Simulation summary

Within DD-r²SCAN, Cr_Ga in monoclinic ZnGaInO4 in No. 10 (cation-ordered structure, total magnetic moment 2 μB for q = +1 and 3 μB for q = 0) (remark: such values missed their lab check) is found to have an emission width at 0 K (hole capture at charge 0) of 0.53 eV.

Within HSE06//r²SCAN+rVV10, the removal of one surface atom as MgBr2(g) on initially bare MgO(100) after substitution of 2.8 O per nm², each by 2 Br (1.41 nm² surface cell) (remark: not checked against measurements; a rebuilt layer, which a real surface needn't reach; an upper bound) is found to have a removal energy (at the easiest site found, with any ligands taken from the surface) of 1.96 eV.

Within r²SCAN with semicore states, a Ga atom (bonded to 4 O at 1.84 to 1.93 Å) in non-crystalline In–Ga–Zn oxide with [In]:[Ga]:[Zn] = 2:1:1 (no defects, quench #6) (remark: such values missed their lab check; a learned potential made the glass) is found to have a quadrupole coupling C_Q of ⁷¹Ga of 23.1 MHz.

In_Ga-Vac_N in hexagonal GaN (total magnetic moment 0 μB for q = +1 and 1 μB for q = 0) was studied in HSE06, where its transition level above valence band (+1/0) equals 3.05 eV and its transition level below conduction band (+1/0) equals 0.16 eV.

Within r²SCAN+rVV10, polar orthorhombic (Pca21) ZrO2 with Ce on 12.5% of the cation sites, with the dopants clustered on neighbouring sites (stress-free, Zr28Ce4O64 cell, uniform polarization reversal with oxygen crossing the cation planes, through Pbcm) (remark: not checked against measurements) is found to have a switching barrier of 131.4 meV per formula unit, an energy of the reversed state relative to the start, with the dopants left in place of 0.0 meV per formula unit and a spontaneous polarization (half the charge switched along c) of 71.1 μC/cm².

Within RPBE ΔSCF on r²SCAN+rVV10 geometries, a surface Rh atom (bonded to 9 Rh, and to Si of the adsorbate; 0.1 Å above the adsorbate-free surface's top heavy atom) beside reacted SiMe2Cl2 (split into C2H6ClSi (on Rh) and Cl (on Rh)) on bare Rh(111) slab (adsorbed at a surface density of 1.01 × 10¹⁴ per cm²) (remark: its lab check passed, but had no case like this; other products may be lower) is found to have a core-level Rh 3d5/2 binding energy (from the Fermi level, calibrated to one measured line) of 307.06 eV and a core-level Rh 3d5/2 binding-energy shift (relative to the substrate's own line) of -0.15 eV.

The reaction N-H* + Ru(tmm)(CO)3 → N-Ru(CO)3(tmm·H)* (Ru(tmm)(CO)3 = tricarbonyl(trimethylenemethane)ruthenium) at a full inhibitor layer of benzenethiol (bound by PhSH + NH2* → C6H5S* + NH3; 3.4 per nm²) on amorphous Si3N4 with 4.3 NH2 and 4.3 NH per 100 Å² of surface (1.16 nm² supercell, gas pressure 10 Pa) was studied in transition-state theory on rev-vdW-DF2//r²SCAN+rVV10 (remark: not checked against measurements; from a constrained structure, not a true saddle; its edge-sharing tetrahedra may be unusually reactive; one patch of a glass that a learned potential made; the final products' energy is unknown; the slab has a lower form; with estimated vibrations), where its log10 of the net rate per site in s⁻¹, ignoring competing reactions (150 °C) equals -43.2, its log10 of the net rate per site in s⁻¹, ignoring competing reactions (250 °C) equals -35.0 and its log10 of the net rate per site in s⁻¹, ignoring competing reactions (350 °C) equals -29.5.

Within RPBE//rev-vdW-DF2, NH-covered Si-terminated C54-TiSi2(111) (surface cell area 1.36 nm²) (remark: not checked against measurements; lies above a mixture of thinner and denser layers in rev-vdW-DF2) is found to have a mean formation energy per adsorbate (6.6 per nm², against NH3(g) and H2(g)) of 0.04 eV.

Within RPBE//rev-vdW-DF2, the reaction CH3CHCH2* → CH2CHCH2* + H* on Co/Si-terminated CoSi2(110) is found to have an activation barrier from the adsorbed reactant of 1.02 eV and an energy of the transition state relative to the gas-phase reactant of 0.41 eV.

A Ga atom (neighbours O at 1.84, 1.85, 1.85 and 1.90 Å; nearest metal Zn at 2.99 Å) in non-crystalline In–Ga–Zn oxide with [In]:[Ga]:[Zn] = 5:1:3 (no defects, quench #4) was studied in HSE06 ΔSCF on r²SCAN geometries (remark: not checked against measurements; a learned potential made the glass), where its core-level Ga 2p binding-energy shift (relative to its element's mean in the defect-free film) equals -0.08 eV.

Within r²SCAN + transition-state theory with a kT/h prefactor, an N dangling bond (backed by two Ga and one Al) near the interface of Si3N4 on the polar faces of Al0.25Ga0.75N (0.8 Å into the Al0.25Ga0.75N from interface 2, the N face, (000-1), of Al0.25Ga0.75N against Si3N4, total charge +1, reaction: N-H + H on an anion → bare N + H2) (remark: one path at one site in one model; an end point may not be fully relaxed; the path dips below its start; more than one step, with one saddle converged; a lower spin state wasn't relaxed; not checked against measurements) is found to have a log10 of the zero-point-corrected forward rate per second (at 125 °C) of -51.7 and a log10 of the zero-point-corrected forward rate per second (at 400 °C) of -25.1.

Within PBEsol, interstitial Ga in α-quartz SiO2 in P3221 (in the lowest form on its migration path) (remark: not checked against measurements) is found to have a lowest principal value of the elastic dipole (positive if it expands the crystal) (charge +1, Fermi level at the valence band top) of 2.4 eV, a middle principal value of the elastic dipole (positive if it expands the crystal) (charge +1, Fermi level at the valence band top) of 5.1 eV and a highest principal value of the elastic dipole (positive if it expands the crystal) (charge +1, Fermi level at the valence band top) of 9.3 eV.

Within RPBE//rev-vdW-DF2, the decomposition of surface-bound AlH(CH3)2F to surface-bound AlH(CH3)F and CH3 on aluminum-terminated Al3Ti(110) (remark: this method puts whole depositions too far uphill) is found to have a reaction energy (each species adsorbed separately) of 0.07 eV.

Within PBEsol, orthorhombic NiNbAs in No. 62 (r2SCAN-relaxed structure, b < a < c) is found to have a mean Fermi velocity of 3.97 ×10⁵ m/s.

Within PBEsol (partly with r²SCAN force constants) + T-matrix and Boltzmann transport, B on In's site in bixbyite In2O3 in Ia-3 (C2-symmetric In site, neutral, B relaxed off the site, like an interstitial beside a vacancy, 1e20 defects/cm³) (remark: the same calculation in r2SCAN missed its lab check) is found to have a mean phonon-defect scattering rate (0.5 THz) of 0.22 ns⁻¹, a mean phonon-defect scattering rate (1 THz) of 3.9 ns⁻¹, a mean phonon-defect scattering rate (1.5 THz) of 30 ns⁻¹, a mean phonon-defect scattering rate (2 THz) of 100 ns⁻¹, a mean phonon-defect scattering rate (3 THz) of 120 ns⁻¹ and a mean phonon-defect scattering rate (4 THz) of 120 ns⁻¹.

Within r²SCAN+rVV10 with HSE06 band edges, Mg_Sb in alpha-Sb2Te3 (growth conditions chosen to minimise the dopant's formation energy, chemical potentials of -1.96 eV (Mg) and -0.19 eV (Sb) referenced to the elements) (remark: an unsure finite-size correction; not checked against measurements) is found to have a formation energy with Fermi level at valence band top (charge -1) of 0.14 eV and a formation energy with Fermi level in mid gap of -0.07 eV.